Relaxed structures from a DFT study of these cases:
- an O vacancy with added H near the interface of amorphous HfO2 on amorphous SiO2 (model 2)
- an O vacancy near the interface of amorphous HfO2 on amorphous SiO2 (model 2)

They can include metastable forms and reference structures, such as a clean host or a free molecule. Learned potentials proposed many of the starting structures, and made any amorphous part.

A periodic cell (HHf40O150Si35, charge +1), relaxed in r2SCAN:
226
Lattice="11 0 0 0 11 0 0 0 24.807" pbc="T T T"
O 3.122 1.628 0.042
Hf 7.743 1.765 0.327
O 2.388 9.847 0.445
O 7.235 8.073 0.476
O 4.915 9.422 0.529
O 0.766 7.499 0.694
Hf 1.425 0.7 0.789
O 8.768 3.331 1.029
Hf 6.705 4.528 1.065
O 5.373 6.154 1.109
O 4.61 3.825 1.348
Hf 8.632 9.246 1.325
Hf 10.604 4.15 1.424
Hf 3.392 5.486 1.522
Hf 4.562 1.876 1.605
O 8.291 0.226 1.77
O 0.25 2.151 1.805
O 3.361 7.591 1.802
Hf 5.392 7.999 1.841
O 6.57 2.302 1.995
O 1.619 4.479 2.085
Hf 1.588 8.588 2.078
O 0.693 10.564 2.328
O 9.867 8.335 2.473
O 2.771 1.247 2.626
O 7.382 5.34 2.67
O 5.183 0.415 2.945
O 6.813 9.245 2.859
O 10.393 5.344 3.014
Hf 7.118 0.366 3.402
O 3.353 5.546 3.622
Hf 0.58 1.28 3.666
O 1.202 7.286 3.722
O 2.78 9.294 3.797
O 5.321 7.299 3.924
Hf 1.389 5.087 4.016
Hf 10.114 7.159 4.04
Hf 3.61 0.096 4.185
O 1.199 3.008 4.619
Hf 7.244 5.407 4.573
O 7.205 1.808 4.83
O 8.222 7.257 4.771
O 9.975 1.067 4.903
O 7.924 10.135 4.927
O 1.599 0.099 4.962
O 8.604 4.156 5.03
Hf 6.482 8.585 4.998
O 5.533 4.37 5.057
O 10.705 8.855 5.153
O 3.857 1.832 5.257
O 5.004 10.057 5.258
Hf 4.242 6.043 5.396
O 10.972 5.829 5.513
Hf 1.731 8.973 5.484
O 2.481 4.932 5.834
Hf 5.664 2.506 5.998
Hf 8.874 2.493 6.032
O 6.272 6.585 6.134
O 3.107 7.581 6.187
Hf 9.503 10.248 6.181
H 1.397 0.819 6.258
Hf 2.492 2.986 6.366
O 2.744 10.007 7.046
O 5.822 0.84 7.111
O 1.357 1.411 7.078
O 6.266 8.851 7.054
O 8.748 0.757 7.313
O 4.275 3.245 7.329
O 7.26 3.011 7.36
O 9.854 3.705 7.353
Hf 0.137 5.31 7.385
O 8.849 8.757 7.447
O 0.209 9.834 7.473
Hf 4.779 10.149 7.507
O 4.281 5.811 7.77
Hf 7.406 7.248 7.758
O 1.604 3.935 8.015
O 0.988 7.123 7.986
O 9.386 6.343 8.06
Hf 3.038 7.192 8.333
Hf 1.569 10.922 8.64
Hf 7.197 1.17 8.697
Hf 10.421 8.302 8.68
O 6.981 5.354 8.751
Hf 5.134 4.273 8.886
O 3.355 0.72 9.019
Hf 8.733 4.253 9.032
O 4.114 8.704 8.973
O 5.837 10.701 9.224
O 6.996 7.996 9.517
O 0.461 1.461 9.623
O 5.809 2.449 9.572
O 10.762 4.603 9.592
O 8.716 2.359 9.684
Hf 1.439 3.237 9.897
O 1.717 9.357 10.041
O 3.482 3.571 10.063
O 10.281 9.937 10.054
O 7.991 10.984 10.293
O 2.914 6.737 10.353
O 10.621 7.377 10.488
Hf 4.359 1.371 10.65
O 5.179 5.394 10.579
Hf 9.774 0.843 10.729
O 8.617 5.4 10.825
Hf 6.434 9.591 10.799
Hf 6.833 6.473 11.043
Hf 3.455 8.655 11.054
O 4.416 10.382 11.264
O 1.47 4.566 11.402
Hf 10.582 5.473 11.48
O 5.293 7.979 11.47
O 2.508 1.802 11.597
Hf 3.463 5.092 11.695
Hf 0.202 8.969 11.697
O 7.903 8.115 11.793
O 9.996 3.407 11.91
O 5.946 1.265 11.953
O 0.334 0.391 12.125
O 8.616 1.339 12.595
O 2.075 9.003 12.683
Si 1.564 1.23 12.809
O 0.272 7.095 12.796
O 7.156 10.164 12.844
O 7.429 3.516 12.945
O 4.73 4.02 12.854
O 6.567 5.926 12.916
Si 7.062 0.812 12.958
Si 8.918 2.944 13.004
O 9.751 9.474 12.965
Si 8.263 8.922 13.127
O 2.719 6.122 13.269
Si 6.17 4.465 13.445
O 2.415 0.28 13.812
O 1.087 2.444 13.766
O 0.31 4.959 13.791
Si 1.252 6.325 13.877
Si 2.307 9.718 14.161
O 6.821 1.167 14.493
O 9.623 3.077 14.463
O 7.945 8.185 14.501
Si 0.191 3.515 14.559
O 3.678 9.104 14.706
O 6.213 4.39 15.057
O 1.092 9.449 15.206
O 1.277 6.907 15.386
O 8.393 5.84 15.69
O 5.94 9.966 15.686
Si 6.088 0.561 15.794
Si 8.494 7.468 15.847
O 4.598 1.178 15.968
O 9.992 7.989 16.038
Si 4.634 9.058 16.001
O 0.685 3.82 16.051
Si 0.58 8.189 16.124
Si 7.233 4.811 16.231
O 5.117 7.554 16.275
O 7.815 3.479 16.932
O 2.671 2.517 17.029
O 6.978 0.975 17.071
O 7.578 7.874 17.122
Si 4.119 1.915 17.341
O 3.842 9.591 17.298
Si 1.358 3.347 17.44
O 6.39 5.56 17.386
Si 6.156 7.138 17.456
O 5.331 2.917 17.749
O 0.936 8.366 17.687
Si 6.897 2.442 17.77
O 0.192 2.538 18.241
O 1.884 4.515 18.449
O 3.976 0.876 18.57
Si 3.658 10.313 18.737
O 5.552 7.512 18.871
Si 0.881 9.128 19.136
O 2.154 10.097 19.222
O 7.436 2.289 19.257
O 10.608 10.114 19.311
O 9.6 4.284 19.534
Si 10.604 2.998 19.688
O 4.642 9.729 19.865
Si 2.071 4.396 20.072
Si 5.252 8.292 20.238
O 8.2 10.88 20.21
Si 8.174 1.471 20.42
O 9.757 1.857 20.429
O 0.875 8.111 20.391
O 3.521 3.827 20.506
O 7.876 6.214 20.498
O 9.12 8.458 20.504
Si 9.533 10.004 20.517
O 0.896 3.391 20.591
Si 9.086 5.171 20.796
O 1.894 5.825 20.753
O 4.278 7.387 21.143
O 6.606 8.52 21.059
O 10.332 6.058 21.247
Si 7.952 7.665 21.239
Si 0.749 6.801 21.327
O 5.971 4.075 21.591
O 7.399 1.885 21.77
Si 4.388 3.933 21.869
O 8.573 4.206 21.993
O 10.118 10.366 21.982
Si 7.224 3.393 22.353
O 4.199 2.478 22.634
O 3.973 5.293 22.665
Si 4.343 6.893 22.686
O 8.274 7.552 22.828
O 0.956 7.072 22.898
O 3.893 10.726 23.226
O 5.83 6.974 23.286
O 3.516 8.054 23.508
Si 10.015 10.804 23.531
Si 4.231 1.251 23.672
O 8.815 0.851 23.805
O 6.927 3.257 23.945
O 0.386 0.535 23.982
Si 7.273 7.036 23.99
Si 3.689 9.465 24.295
Si 1 6.369 24.367
O 10.914 5.172 24.608
O 7.722 5.646 24.603
O 2.454 5.72 24.64
O 9.704 9.573 24.553
O 5.54 1.21 24.679

A periodic cell (HHf40O150Si35, charge -1), relaxed in r2SCAN:
226
Lattice="11 0 0 0 11 0 0 0 24.807" pbc="T T T"
Hf 7.757 1.771 0.319
O 4.999 9.343 0.405
O 2.46 9.859 0.415
O 7.283 7.998 0.482
Hf 1.42 0.698 0.575
O 0.735 7.653 0.72
O 8.723 3.339 1.063
Hf 6.641 4.492 1.088
O 5.325 6.161 1.1
Hf 8.613 9.268 1.316
O 4.517 3.84 1.355
O 0.332 2.183 1.463
Hf 4.513 1.863 1.561
Hf 10.545 4.161 1.562
Hf 3.367 5.544 1.565
O 8.227 0.234 1.715
Hf 5.415 8.006 1.83
O 6.498 2.337 1.922
O 3.378 7.753 1.911
O 1.584 4.534 2.117
Hf 1.566 8.701 2.143
O 0.656 10.647 2.144
O 2.742 1.257 2.531
O 9.921 8.565 2.525
O 7.348 5.335 2.646
O 6.849 9.202 2.813
O 5.094 0.346 2.862
O 10.27 5.593 2.963
Hf 7.037 0.344 3.368
Hf 0.659 1.382 3.416
O 3.309 5.682 3.597
O 1.196 7.286 3.63
O 10.964 3.243 3.933
O 5.379 7.257 3.909
Hf 1.309 5.209 3.989
Hf 10.131 7.329 4.046
O 2.285 9.664 4.127
Hf 3.599 0.23 4.283
O 7.309 1.768 4.649
Hf 7.273 5.487 4.559
O 10.21 0.835 4.739
O 8.255 7.318 4.778
O 7.9 10.15 4.909
O 1.913 1.331 4.98
O 5.584 4.433 5.008
Hf 6.471 8.597 5.003
O 4.328 1.93 5.107
O 8.359 4.048 5.191
O 4.999 10.046 5.197
O 10.722 8.915 5.289
Hf 4.277 5.994 5.376
O 10.99 5.936 5.497
O 2.55 4.622 5.585
Hf 9.726 2.72 5.692
Hf 1.673 8.957 5.929
Hf 6.079 2.624 5.969
O 6.328 6.644 6.119
Hf 9.479 10.443 6.114
Hf 2.72 2.762 6.232
H 0.576 3.171 6.216
O 3.083 7.503 6.185
O 2.806 10.406 6.839
O 6.281 8.898 7.029
O 6.007 0.886 7.069
O 8.952 1.178 7.06
O 4.418 3.159 7.262
O 9.732 3.995 7.326
Hf 0.05 5.548 7.413
O 8.862 9.052 7.533
O 0.324 10.12 7.486
Hf 4.84 10.246 7.519
O 4.408 5.716 7.631
O 7.065 3.275 7.748
O 1.008 7.532 7.73
Hf 7.479 7.382 7.75
O 1.923 2.107 7.922
O 9.45 6.647 8.069
O 1.827 4.976 8.223
Hf 2.975 6.849 8.309
Hf 1.71 0.17 8.675
Hf 7.278 1.23 8.708
Hf 10.452 8.553 8.7
Hf 5.3 4.14 8.774
O 7.026 5.564 8.804
O 3.918 8.626 8.776
Hf 8.666 4.26 9.019
O 3.645 0.463 9.082
O 6.077 10.564 9.115
Hf 1.497 3.388 9.537
O 10.7 4.601 9.518
O 7.135 8.077 9.523
O 5.859 2.33 9.71
O 8.784 2.394 9.688
O 0.491 1.53 9.781
O 3.512 3.469 9.996
O 1.699 9.584 10.085
O 10.225 9.995 10.176
O 8.019 0.123 10.391
O 2.922 6.742 10.374
O 10.761 7.421 10.412
O 5.19 5.315 10.48
Hf 9.833 0.945 10.845
Hf 4.412 1.351 10.787
O 8.649 5.419 10.833
Hf 3.497 8.702 10.822
Hf 6.555 9.605 10.807
Hf 6.814 6.474 10.93
O 1.489 4.505 11.275
O 5.318 7.958 11.28
O 4.604 10.34 11.257
Hf 10.628 5.449 11.405
Hf 3.48 5.015 11.598
Hf 0.261 8.98 11.704
O 2.663 1.663 11.762
O 7.918 8.089 11.82
O 9.989 3.398 11.951
O 0.363 0.387 12.24
O 5.933 1.288 12.155
O 2.157 8.983 12.64
O 8.636 1.361 12.706
O 4.74 3.944 12.78
O 6.502 5.918 12.823
O 0.342 7.051 12.755
Si 1.63 1.181 12.905
O 7.234 10.152 12.9
O 9.815 9.383 13.034
Si 7.104 0.787 13.061
Si 8.935 2.97 13.076
O 7.455 3.549 13.059
Si 8.311 8.878 13.149
O 2.772 6.002 13.239
Si 6.133 4.476 13.4
O 0.353 4.913 13.763
Si 1.314 6.259 13.823
O 2.418 0.21 13.95
O 1.161 2.414 13.851
Si 2.34 9.626 14.146
O 9.674 3.076 14.522
O 7.95 8.147 14.526
O 6.9 1.091 14.622
Si 0.242 3.504 14.574
O 3.7 8.998 14.72
O 6.09 4.465 15.028
O 1.115 9.327 15.188
O 1.333 6.807 15.359
O 8.354 5.765 15.661
Si 8.504 7.386 15.836
O 5.932 9.896 15.755
Si 6.088 0.487 15.864
O 4.598 1.124 16
O 10.022 7.844 16.026
Si 4.629 8.972 16.022
O 0.716 3.852 16.073
Si 0.609 8.069 16.096
Si 7.165 4.765 16.183
O 5.137 7.477 16.304
O 7.721 3.389 16.819
O 2.661 2.491 17.069
O 7.613 7.793 17.135
O 6.92 0.896 17.188
O 3.813 9.496 17.313
Si 4.095 1.854 17.365
O 6.406 5.491 17.416
Si 1.361 3.351 17.456
Si 6.186 7.074 17.475
O 0.931 8.258 17.678
Si 6.857 2.412 17.773
O 5.287 2.868 17.796
O 0.191 2.531 18.243
O 1.869 4.516 18.482
O 3.938 0.795 18.577
Si 3.605 10.233 18.738
O 5.58 7.474 18.881
Si 0.831 9.049 19.107
O 7.464 2.365 19.24
O 2.088 10.043 19.194
O 10.544 10.029 19.235
O 9.603 4.273 19.524
Si 10.594 2.98 19.688
O 4.553 9.634 19.889
Si 2.045 4.393 20.106
O 8.146 10.883 20.068
Si 5.217 8.219 20.25
Si 8.156 1.463 20.373
O 9.745 1.828 20.41
O 0.818 8.074 20.399
O 9.018 8.415 20.42
Si 9.439 9.958 20.418
O 3.505 3.84 20.515
O 7.826 6.162 20.496
O 0.88 3.364 20.605
Si 9.053 5.138 20.788
O 1.843 5.8 20.826
O 4.275 7.254 21.126
O 6.555 8.487 21.087
Si 7.901 7.618 21.233
O 10.278 6.046 21.253
Si 0.691 6.788 21.377
O 5.973 4.07 21.564
O 7.363 1.839 21.723
Si 4.396 3.905 21.867
O 9.959 10.328 21.895
O 8.568 4.14 21.964
Si 7.206 3.347 22.332
O 4.25 2.416 22.554
O 3.967 5.228 22.722
Si 4.326 6.838 22.7
O 8.256 7.495 22.809
O 0.854 7.08 22.944
O 3.92 10.688 23.162
O 5.812 6.962 23.285
O 3.488 8.034 23.444
Si 9.967 10.797 23.442
Si 4.274 1.205 23.618
O 0.434 0.39 23.755
O 8.886 0.953 23.762
O 6.899 3.211 23.909
Si 7.262 6.983 23.991
Si 3.72 9.433 24.251
Si 0.927 6.452 24.461
O 9.594 9.603 24.478
O 5.55 1.159 24.646
O 7.653 5.564 24.562
O 3.141 1.64 24.741
O 2.406 5.844 24.697
O 10.857 5.26 24.767

A periodic cell (HHf40O150Si35, charge -1), relaxed in r2SCAN:
226
Lattice="11 0 0 0 11 0 0 0 24.807" pbc="T T T"
Hf 7.848 1.812 0.246
O 7.257 8.063 0.45
O 2.466 9.87 0.433
O 4.999 9.448 0.527
O 0.798 7.655 0.724
Hf 1.567 0.758 0.756
O 8.898 3.33 0.958
Hf 6.701 4.53 1.101
O 5.374 6.175 1.149
Hf 8.636 9.303 1.234
O 4.568 3.839 1.456
Hf 10.625 4.225 1.478
O 8.244 0.247 1.619
Hf 4.739 1.851 1.571
O 0.392 2.2 1.726
Hf 3.428 5.538 1.668
O 6.676 2.493 1.846
Hf 5.476 8.039 1.865
O 3.432 7.752 1.972
O 1.609 4.512 2.176
Hf 1.625 8.697 2.17
O 0.733 10.644 2.262
O 3.025 1.066 2.403
O 9.874 8.54 2.481
O 7.449 5.308 2.677
O 6.904 9.235 2.864
O 10.303 5.53 2.971
O 5.426 0.541 3.054
Hf 7.418 0.385 3.507
Hf 0.363 1.299 3.576
O 1.163 7.293 3.627
O 3.264 5.677 3.712
O 5.413 7.22 3.908
Hf 1.253 5.215 4.029
Hf 10.09 7.353 4.03
O 2.377 9.604 4.132
Hf 3.667 0.222 4.172
O 9.535 0.758 4.18
O 10.908 3.144 4.402
Hf 7.198 5.558 4.569
O 1.937 1.272 4.829
O 7.405 1.974 4.769
O 8.236 7.343 4.832
O 5.522 4.437 5.033
Hf 6.413 8.64 5.038
O 4.316 1.89 5.11
O 7.817 10.147 5.074
O 10.727 9.007 5.195
O 4.884 9.963 5.272
O 8.331 4.294 5.41
Hf 4.261 6.01 5.446
O 10.95 6.025 5.496
O 2.323 4.496 5.65
Hf 9.337 2.603 5.667
Hf 1.667 8.962 5.896
H 10.816 1.017 6.044
Hf 5.978 2.64 6.02
O 6.23 6.684 6.142
Hf 2.727 2.662 6.182
O 3.02 7.477 6.21
Hf 9.536 10.476 6.167
O 2.717 10.393 6.892
O 5.886 0.895 7.091
O 8.691 1.067 7.119
O 6.263 8.914 7.083
O 4.341 3.171 7.274
O 9.977 3.76 7.282
Hf 0.021 5.531 7.38
O 8.882 8.964 7.488
Hf 4.772 10.226 7.531
O 4.342 5.711 7.644
O 0.261 10.051 7.551
O 7.05 3.268 7.732
Hf 7.444 7.371 7.74
O 1.754 2.121 7.799
O 0.946 7.508 7.751
O 9.37 6.491 8.054
O 1.785 5.005 8.246
Hf 2.904 6.847 8.34
Hf 1.639 0.159 8.676
Hf 7.225 1.209 8.712
Hf 10.405 8.523 8.727
Hf 5.253 4.147 8.805
O 6.97 5.543 8.795
O 3.868 8.62 8.794
Hf 8.668 4.26 8.936
O 3.561 0.504 9.081
O 6.003 10.568 9.144
Hf 1.445 3.392 9.495
O 10.664 4.592 9.511
O 7.162 8.068 9.527
O 5.805 2.35 9.707
O 8.749 2.405 9.67
O 0.467 1.532 9.784
O 3.454 3.471 9.98
O 1.668 9.574 10.102
O 10.196 9.985 10.186
O 7.991 0.113 10.379
O 2.878 6.73 10.402
O 10.704 7.397 10.432
O 5.142 5.312 10.493
Hf 9.797 0.952 10.838
Hf 4.375 1.336 10.784
O 8.606 5.36 10.783
Hf 3.46 8.693 10.842
Hf 6.525 9.588 10.808
Hf 6.793 6.452 10.921
O 1.435 4.481 11.262
O 5.3 7.947 11.258
O 4.558 10.328 11.267
Hf 10.579 5.421 11.4
Hf 3.426 4.99 11.604
Hf 0.228 8.968 11.716
O 2.652 1.658 11.781
O 7.893 8.054 11.835
O 9.954 3.374 11.956
O 5.915 1.267 12.139
O 0.339 0.378 12.235
O 8.613 1.338 12.7
O 2.127 8.961 12.655
O 4.712 3.937 12.783
O 6.498 5.892 12.812
O 0.3 7.034 12.76
Si 1.606 1.166 12.906
O 7.204 10.13 12.892
O 9.784 9.374 13.043
Si 7.08 0.767 13.052
Si 8.908 2.944 13.086
O 7.425 3.518 13.078
O 2.724 5.971 13.247
Si 8.283 8.858 13.156
Si 6.109 4.46 13.402
O 1.138 2.402 13.849
O 0.306 4.896 13.772
Si 1.267 6.242 13.83
O 2.392 0.194 13.953
Si 2.319 9.612 14.156
O 9.651 3.044 14.53
O 7.929 8.143 14.543
O 6.889 1.075 14.612
Si 0.218 3.483 14.578
O 3.681 8.987 14.732
O 6.069 4.468 15.031
O 1.093 9.318 15.196
O 1.296 6.795 15.364
O 8.337 5.764 15.669
O 5.929 9.882 15.744
Si 6.091 0.472 15.863
Si 8.485 7.384 15.854
O 4.606 1.116 16.003
Si 4.625 8.963 16.026
O 0.712 3.828 16.07
O 10 7.846 16.054
Si 0.59 8.063 16.107
Si 7.149 4.76 16.185
O 5.123 7.468 16.323
O 7.723 3.383 16.809
O 2.673 2.474 17.066
O 6.934 0.88 17.18
O 7.594 7.786 17.155
O 3.83 9.504 17.321
Si 4.112 1.851 17.369
Si 1.377 3.343 17.448
O 6.393 5.479 17.425
Si 6.17 7.06 17.496
O 0.935 8.266 17.683
Si 6.88 2.395 17.77
O 5.311 2.859 17.8
O 0.209 2.545 18.26
O 1.911 4.515 18.452
O 3.97 0.802 18.589
Si 3.635 10.242 18.745
O 5.571 7.451 18.909
Si 0.858 9.073 19.104
O 7.516 2.344 19.226
O 2.115 10.063 19.189
O 10.581 10.065 19.238
O 9.665 4.333 19.537
Si 10.636 3.025 19.704
O 4.584 9.643 19.893
Si 2.098 4.413 20.075
O 8.228 10.92 20.207
Si 5.242 8.229 20.27
Si 8.198 1.512 20.418
O 0.862 8.109 20.403
O 9.78 1.9 20.455
O 3.553 3.857 20.497
O 7.918 6.239 20.477
O 9.11 8.493 20.531
Si 9.557 10.027 20.497
O 0.935 3.399 20.604
Si 9.125 5.203 20.8
O 1.902 5.84 20.752
O 6.593 8.508 21.082
O 4.297 7.3 21.178
O 10.356 6.078 21.311
Si 7.956 7.675 21.254
Si 0.778 6.815 21.37
O 5.993 4.159 21.564
O 7.372 1.931 21.732
Si 4.421 3.935 21.864
O 10.219 10.413 21.913
O 8.596 4.22 21.968
Si 7.228 3.441 22.331
O 4.314 2.438 22.54
O 3.948 5.245 22.719
Si 4.364 6.842 22.738
O 8.288 7.527 22.83
O 1.037 7.091 22.93
O 3.981 10.714 23.203
O 5.871 6.869 23.287
O 3.6 8.055 23.531
Si 10.12 10.872 23.469
Si 4.336 1.244 23.63
O 8.967 0.982 23.684
O 0.519 0.519 23.933
O 6.939 3.311 23.911
Si 7.308 6.991 24.005
Si 3.763 9.481 24.308
O 9.695 9.64 24.449
Si 1.057 6.481 24.455
O 5.665 1.189 24.608
O 7.787 5.632 24.641
O 10.978 5.278 24.685
O 3.244 1.694 24.766
O 2.513 5.855 24.78

A periodic cell (HHf40O150Si35, charge -1), relaxed in r2SCAN:
226
Lattice="11 0 0 0 11 0 0 0 24.807" pbc="T T T"
O 3.149 1.697 0.049
Hf 7.74 1.771 0.332
O 5.002 9.366 0.429
O 7.285 8.008 0.484
O 2.462 9.898 0.467
Hf 1.431 0.738 0.681
O 0.781 7.663 0.735
O 8.739 3.347 1.039
Hf 6.658 4.505 1.101
O 5.342 6.17 1.135
Hf 8.63 9.263 1.309
O 4.561 3.854 1.448
Hf 10.558 4.201 1.496
O 0.309 2.218 1.619
Hf 3.388 5.553 1.632
O 8.266 0.23 1.712
Hf 4.529 1.875 1.705
Hf 5.439 8.028 1.845
O 6.553 2.306 2.014
O 3.4 7.755 1.956
O 1.573 4.514 2.158
Hf 1.592 8.721 2.181
O 0.647 10.654 2.207
O 9.922 8.511 2.504
O 2.74 1.245 2.588
O 7.439 5.331 2.632
O 6.891 9.216 2.807
O 5.151 0.282 2.909
O 10.285 5.509 2.998
Hf 7.104 0.364 3.358
Hf 0.679 1.368 3.527
O 3.266 5.682 3.662
O 1.19 7.317 3.691
O 5.449 7.203 3.895
Hf 1.289 5.155 4.047
Hf 10.114 7.305 4.043
O 2.32 9.68 4.107
O 0.026 3.199 4.324
Hf 3.673 0.253 4.386
Hf 7.213 5.566 4.53
O 7.621 1.804 4.645
O 4.536 2.121 4.747
O 10.206 0.751 4.763
O 8.255 7.327 4.822
O 5.565 4.47 4.943
O 7.845 10.163 4.933
O 1.967 1.304 5.038
Hf 6.451 8.613 5.038
O 4.907 9.913 5.23
O 10.668 8.886 5.286
O 8.139 4.094 5.373
Hf 4.264 5.951 5.415
O 10.994 5.967 5.502
Hf 9.457 2.604 5.629
O 2.475 4.465 5.61
Hf 1.648 8.81 5.802
Hf 6.204 2.698 5.873
O 6.262 6.663 6.132
Hf 2.963 2.64 6.212
O 3.015 7.377 6.168
Hf 9.463 10.389 6.161
H 3.816 0.724 6.357
O 6.11 0.918 6.952
O 6.258 8.932 7.047
O 2.599 10.026 7.037
O 8.913 1.13 7.078
O 4.596 3.139 7.192
O 9.997 3.812 7.206
Hf 0.048 5.573 7.416
O 8.823 8.942 7.515
Hf 4.761 10.346 7.461
O 4.37 5.683 7.635
O 0.107 10.183 7.565
O 7.156 3.29 7.728
Hf 7.412 7.375 7.748
O 0.949 7.541 7.743
O 1.827 2.134 7.764
O 9.361 6.503 8.049
O 1.819 5.02 8.217
Hf 2.954 6.87 8.313
Hf 1.642 0.116 8.637
Hf 7.282 1.25 8.661
Hf 10.404 8.553 8.719
Hf 5.333 4.162 8.783
O 6.991 5.551 8.803
O 3.958 8.582 8.813
Hf 8.697 4.275 8.915
O 3.587 0.515 8.992
O 6.012 10.642 9.087
Hf 1.487 3.377 9.446
O 10.697 4.592 9.47
O 7.098 8.081 9.519
O 0.491 1.532 9.748
O 5.859 2.36 9.671
O 8.804 2.421 9.651
O 3.498 3.459 9.925
O 1.683 9.575 10.062
O 10.201 9.976 10.203
O 8.019 0.123 10.326
O 2.891 6.717 10.381
O 10.73 7.4 10.401
O 5.167 5.32 10.487
Hf 4.4 1.34 10.711
Hf 9.828 0.96 10.812
O 8.635 5.373 10.768
Hf 3.493 8.671 10.819
Hf 6.523 9.629 10.755
Hf 6.809 6.47 10.935
O 1.462 4.458 11.229
O 4.559 10.341 11.198
O 5.321 7.969 11.312
Hf 10.609 5.413 11.373
Hf 3.443 4.983 11.577
O 2.689 1.656 11.746
Hf 0.24 8.96 11.704
O 7.934 8.069 11.795
O 9.973 3.385 11.941
O 5.935 1.258 12.077
O 0.362 0.401 12.214
O 2.13 8.964 12.637
O 8.626 1.342 12.674
O 0.314 7.022 12.733
O 4.732 3.941 12.763
O 6.529 5.894 12.818
Si 1.639 1.179 12.876
O 7.222 10.138 12.851
Si 7.089 0.774 13.013
O 9.808 9.373 13.042
Si 8.927 2.945 13.067
O 7.442 3.516 13.068
Si 8.3 8.868 13.123
O 2.739 5.967 13.22
Si 6.126 4.459 13.391
O 1.179 2.415 13.83
O 0.328 4.895 13.759
Si 1.285 6.242 13.808
O 2.411 0.2 13.927
Si 2.323 9.619 14.134
O 9.677 3.032 14.509
O 7.926 8.149 14.508
O 6.866 1.079 14.571
Si 0.242 3.481 14.562
O 3.682 8.987 14.709
O 6.074 4.457 15.02
O 1.102 9.332 15.186
O 1.307 6.808 15.339
O 8.337 5.769 15.646
O 5.92 9.888 15.731
Si 6.077 0.48 15.83
Si 8.483 7.391 15.818
O 4.589 1.117 15.979
O 10.001 7.85 16.014
Si 4.617 8.966 16.005
O 0.709 3.833 16.065
Si 0.589 8.071 16.083
Si 7.152 4.765 16.17
O 5.12 7.471 16.3
O 7.721 3.392 16.806
O 6.923 0.893 17.144
O 2.654 2.476 17.054
O 7.595 7.794 17.123
Si 4.093 1.849 17.345
O 3.81 9.497 17.298
Si 1.361 3.341 17.448
O 6.395 5.487 17.407
Si 6.172 7.069 17.469
Si 6.86 2.401 17.748
O 0.909 8.262 17.668
O 5.29 2.859 17.775
O 0.185 2.539 18.247
O 1.893 4.495 18.477
O 3.938 0.797 18.562
Si 3.613 10.235 18.722
O 5.57 7.459 18.883
Si 0.834 9.052 19.1
O 7.468 2.341 19.216
O 2.101 10.032 19.188
O 10.561 10.049 19.253
O 9.619 4.296 19.544
Si 10.6 2.993 19.694
O 4.579 9.651 19.866
Si 2.06 4.386 20.102
O 8.169 10.892 20.126
Si 5.225 8.232 20.241
Si 8.155 1.48 20.382
O 9.742 1.854 20.423
O 0.825 8.075 20.392
O 3.513 3.838 20.548
O 7.859 6.189 20.495
O 9.061 8.447 20.48
Si 9.482 9.99 20.461
O 0.893 3.364 20.607
Si 9.074 5.158 20.81
O 1.853 5.804 20.796
O 4.264 7.309 21.14
O 6.569 8.495 21.069
Si 7.918 7.641 21.241
O 10.3 6.052 21.302
Si 0.718 6.793 21.376
O 5.963 4.113 21.605
O 7.351 1.878 21.718
Si 4.386 3.947 21.909
O 10.044 10.38 21.92
O 8.565 4.167 21.983
Si 7.202 3.376 22.349
O 4.24 2.484 22.649
O 3.943 5.287 22.728
Si 4.311 6.893 22.713
O 8.249 7.509 22.82
O 0.935 7.088 22.939
O 3.911 10.765 23.232
O 5.797 7.003 23.301
O 3.482 8.093 23.465
Si 9.991 10.831 23.475
Si 4.266 1.275 23.718
O 8.851 0.941 23.769
O 0.419 0.478 23.86
O 6.897 3.218 23.927
Si 7.25 7 23.992
Si 3.718 9.484 24.288
Si 0.988 6.481 24.463
O 9.628 9.607 24.48
O 7.638 5.576 24.554
O 5.548 1.205 24.74
O 10.893 5.293 24.724
O 2.446 5.845 24.751
